Calculated properties

orthorhombic BiSnAu₃Sb in Cmcm
functional: DFT-HSE06
remark: doubtful: the cell and its end members may not have kept one structure
energy of mixing from Au3SnSb2 and Au3SnBi2 in the I4/mmm structure: 4.775 meV/atom